DFT results

| formula | symmetry | system | functional | remark | e²qQ/h of ⁴⁷Ti [MHz] | atomic spin population (Voronoi partitioning) [electrons] |
|---|---|---|---|---|---|---|
| anatase TiO2 | I41/amd | vacancy of Ti, charge -1, spin 1/2, about Cs symmetry, nucleus: Ti with 6 O at 1.80 to 2.23 Å, 3.18 Å from the atom with the most spin | r2SCAN on HSE06 geometries | this charge is never the stable one; the state is in doubt | 33.1 | -0.005 |